DFT results

Crystal  Space group  Case  Theory  Remark  r2SCAN energy of CH4 fragments coadsorbed on neighboring sites [eV]
BaZnO2  P3121  (01-12) surface  r2SCAN  on (01−12), C next to Ba, H to O  0.38
cubic Y2NiIr  Fm-3m  (111) facet  r2SCAN  on (111), next to Ni and Y  -0.45
Ba4Zn5As4O3  C2221  (021) surface  r2SCAN  on (021), C next to Ba and Zn, H to O  -0.04
YNiGe  I41md  (112) surface  r2SCAN  on the Ni side of (112), nearest to Ni  -0.44
monoclinic Ru2GaAs  P2_1  (100) facet  r2SCAN  on (100), next to Ru  0.39
tetragonal Pt2Be2Zn  P4/mbm  (210) facet  r2SCAN  on (210), C next to Be, H to Pt  0.02
Eu3Ni7B2  R-3m  (0001) surface  r2SCAN  on (0001), next to Eu and Ni  -0.82
LaAl4C3N  C2/m  (201) surface  r2SCAN  on (201), C next to La, H to C  -0.02
monoclinic Mo10Ru15Ir14Zn21  C2/m  (001) facet  r2SCAN  on the first side of (001), nearest to Ru  0.19
orthorhombic SrCaSi  Pnma  (001) facet  r2SCAN  on (001), C next to Ca and Sr, H to Si and Sr  -0.25
orthorhombic Y2PaRu  Pnma  (010) facet  r2SCAN  on (010), C next to Y, H to Pa and Y  -1.36
orthorhombic Y2NiN  Cmcm  (010) facet  r2SCAN  on the Y side of (010), nearest to Ni and Y  -0.55
Ba2HfZrN4  P4/nmm  (102) surface  r2SCAN  on (102), C next to Hf, H to N  -0.70
hexagonal Y3Th2Sn3  P6_3/mcm  (0001) facet  r2SCAN  on (0001), C next to Th, H to Th and Y  -0.85
cubic HfGa7Sb8  F-43m  (111) facet  r2SCAN  on the second side of (111), C next to Ga, H to Hf and Sb  1.04
orthorhombic SmCoGe2  Immm  (001) facet  r2SCAN  on (001), C next to Sm, H to Ge and Sm  0.18
orthorhombic NbNi6IrPt3ZnAl8  Imm2  (1110) facet  r2SCAN  on the NbNi3IrPtZnAl4 side of (1 1 10), C next to Nb, H to Ir  -0.36
cubic ThCu4Ag  F-43m  (311) facet  r2SCAN  on the Cu3Ag side of (311), next to Cu and Th  -0.66
tetragonal Ca4ThB10C10  P4/m  (001) facet  r2SCAN  on the Ca4Th side of (001), next to Ca and Th  -1.09
B2 osmium monosilicide  -  (110) facet  r2SCAN  on (110), nearest to Os  0.02
tetragonal Zr2Nb3AlGeSi2  P4_1  (110) facet  r2SCAN  on (110), C next to Nb and Zr, H to Al, Nb and Zr  -1.16
In2As3P3  R3m  (0001) surface  r2SCAN  on the InP3 side of (0001), nearest to In and P  0.04
rhombohedral ScRhZrRuTe2  R3m  (11-20) facet  r2SCAN  on (11−20), C next to Ru and Zr, H to Ru and Sc  -0.45
tetragonal palladium(II) selenide  P4_2/mmc  (110) facet  r2SCAN  on (110), nearest to Pd  1.24